First-principles data

Calculations on delta′-Ti₂N (+2.25% (110) biaxial strain) with r2SCAN yield a density of states within about 0.2 eV of the Fermi level of 0.421 states/eV per atom, an energy relative to the unstrained cell of 11.29 meV/atom and a mean in-plane stress, positive in tension of 6.471 GPa.